Q: What does r²SCAN give for Ag₂RhF₈ (silver rhodium fluoride) (C2/m)?
A: The nearest-neighbour bond length d(Rh–F) is 1.89 angstrom and the nearest-neighbour bond length d(Ag–F) is 2.08 angstrom.

Q: What does r²SCAN give for orthorhombic NaClO₄?
A: The nearest-neighbour bond length d(Cl–O) is 1.45 angstrom and the nearest-neighbour bond length d(Na–O) is 2.37 angstrom.

Task: estimate the r²SCAN result for Mn₃SiN (Cmcm).
Answer: nearest-neighbour bond length d(Mn–N) 1.95 angstrom and nearest-neighbour bond length d(Mn–Si) 2.49 angstrom

Q: What does r²SCAN give for La₂Ag₂O₅ (lanthanum silver oxide) (C2/m)?
A: The nearest-neighbour bond length d(Ag–O) is 2.07 angstrom and the nearest-neighbour bond length d(La–O) is 2.39 angstrom.

Q: What does r2SCAN+rVV10 give for CeEuAgTe₃ (cerium europium silver telluride) (Cmcm)?
A: The nearest-neighbour bond length d(Ag–Te) is 2.79 angstrom, the nearest-neighbour bond length d(Ce–Te) is 3.19 angstrom and the nearest-neighbour bond length d(Eu–Te) is 3.29 angstrom.

Q: What does r2SCAN+rVV10 give for PaBr₄F (I4/m)?
A: The nearest-neighbour bond length d(Pa–F) is 2.25 angstrom and the nearest-neighbour bond length d(Pa–Br) is 2.66 angstrom.

Q: What does r2SCAN+rVV10 give for La₂YScSb₄ (lanthanum yttrium scandium antimonide) (P2/m)?
A: The nearest-neighbour bond length d(Sc–Sb) is 3.02 angstrom, the nearest-neighbour bond length d(Y–Sb) is 3.09 angstrom and the nearest-neighbour bond length d(La–Sb) is 3.20 angstrom.

Task: estimate the r2SCAN+rVV10 result for SnSiSe₃ (P-31m).
Answer: nearest-neighbour bond length d(Si–Se) 2.28 angstrom and nearest-neighbour bond length d(Sn–Se) 2.88 angstrom